r2SCAN+SOC gives n-type carriers in Ba1 Ca2 P2 (space group P-3m1) a thermopower S with 1e+18 carriers/cm³ at 600 K of -626 uV/K, a thermopower S with 1e+19 carriers/cm³ at 600 K of -428 uV/K, a thermopower S with 1e+20 carriers/cm³ at 600 K of -236 uV/K and a thermopower S with 1e+21 carriers/cm³ at 600 K of -82 uV/K. HSE06+SOC gives n-type carriers in antimony(III) selenide (Sb2Se3) (space group C2/m) a thermopower S with 1e+18 carriers/cm³ at 600 K of -526 uV/K, a thermopower S with 1e+19 carriers/cm³ at 600 K of -335 uV/K, a thermopower S with 1e+20 carriers/cm³ at 600 K of -175 uV/K and a thermopower S with 1e+21 carriers/cm³ at 600 K of -41 uV/K. HSE06+SOC gives positive charge carriers (holes) in Bi1 F1 Mg1 O2 (space group P4mm) a thermopower S with 1e+18 carriers/cm³ at 600 K of 796 uV/K, a thermopower S with 1e+19 carriers/cm³ at 600 K of 598 uV/K, a thermopower S with 1e+20 carriers/cm³ at 600 K of 400 uV/K and a thermopower S with 1e+21 carriers/cm³ at 600 K of 208 uV/K. HSE06+SOC gives holes in NaY(BH4)4 (space group Cmcm) a thermopower S with 1e+18 carriers/cm³ at 600 K of 793 uV/K, a thermopower S with 1e+19 carriers/cm³ at 600 K of 594 uV/K, a thermopower S with 1e+20 carriers/cm³ at 600 K of 396 uV/K and a thermopower S with 1e+21 carriers/cm³ at 600 K of 195 uV/K. r2SCAN+SOC predicts that electrons in LuMoO4Cl (space group P-1) has a thermopower S with 1e+18 carriers/cm³ at 600 K of -675 uV/K, a thermopower S with 1e+19 carriers/cm³ at 600 K of -477 uV/K, a thermopower S with 1e+20 carriers/cm³ at 600 K of -282 uV/K and a thermopower S with 1e+21 carriers/cm³ at 600 K of -118 uV/K. r2SCAN+SOC predicts that n-type carriers in ordered Ga0.25Al0.75N (space group Pmn2_1) has a thermopower S with 1e+18 carriers/cm³ at 600 K of -427 uV/K, a thermopower S with 1e+19 carriers/cm³ at 600 K of -235 uV/K and a thermopower S with 1e+20 carriers/cm³ at 600 K of -82 uV/K. r2SCAN+SOC gives electrons in Ba2LaAg5Se6 (space group C2/m) a thermopower S with 1e+18 carriers/cm³ at 600 K of -575 uV/K, a thermopower S with 1e+19 carriers/cm³ at 600 K of -377 uV/K, a thermopower S with 1e+20 carriers/cm³ at 600 K of -183 uV/K and a thermopower S with 1e+21 carriers/cm³ at 600 K of -42 uV/K. HSE06+SOC predicts that holes in BaMg2(AsO4)2 (space group R-3) has a thermopower S with 1e+18 carriers/cm³ at 600 K of 781 uV/K, a thermopower S with 1e+19 carriers/cm³ at 600 K of 583 uV/K, a thermopower S with 1e+20 carriers/cm³ at 600 K of 386 uV/K and a thermopower S with 1e+21 carriers/cm³ at 600 K of 198 uV/K.